{"compound": "CuPt-ordered AsIn2P", "system": "ε_[0001] = +1%, uniaxial", "method": "LDA", "volume per atom [Å^3/atom]": 26}
{"compound": "tetragonal BrOPSb2", "space_group": "P4/nmm", "method": "LDA", "volume per atom [Å^3/atom]": 21}